Computed values

| crystal | symmetry | system | functional | calculated band gap Eg [eV] |
|---|---|---|---|---|
| TaSnSe4 | P2/m | sheet, 2 layers | DFT-PBE | 0.00 |
| orthorhombic TaNb | Cmmm | (010)-oriented surface, 13.9 Å film | optB88-vdW | 0.00 |